r2SCAN+rVV10 gives the reaction SiCl2(g) + H* → SiHCl2* (insertion in a surface bond) at a surface Ge atom next to Ge on H-covered Si(001)-2×1 (2.36 nm² cell) (remark: not checked against measurements) an adsorption energy prior to reaction, negative for binding of -0.63 eV and an E<sub>rxn</sub> (product vs. separated reactants) of -2.17 eV. r2SCAN+rVV10 gives the reaction H2S → SH* + H* (dissociative adsorption) on (0001)-oriented SiO<sub>2</sub> in the α-quartz phase with an uncovered, siloxane-bridged surface (in-plane supercell area of 1.44 nm²) (remark: not checked against measurements) an adsorption energy prior to reaction (negative values indicate binding) of -0.18 eV. r2SCAN+rVV10 predicts that the reaction C2H2(g) → C2H2* (addition to dangling bonds; one C atom bonds to each site) at the two atoms of one dimer (bare Si and bare Si) on clean Si(001)-2×1 (2.36 nm² cell) (remark: not checked against measurements; one of the step's bonds has already formed) has an adsorption energy prior to reaction, negative for binding of -0.73 eV. rev-vdW-DF2//r2SCAN+rVV10 gives the reaction SiH3CH3(g) → SiH2CH3* + H* (dissociative adsorption) at the two atoms of one dimer (bare Ge and bare Ge) on clean Ge(001)-2×1, strained by +1.5% in its plane (2.64 nm² cell) (remark: not checked against measurements) an adsorption energy prior to reaction, negative for binding of -0.40 eV and an E<sub>rxn</sub> (product vs. separated reactants) of -1.24 eV.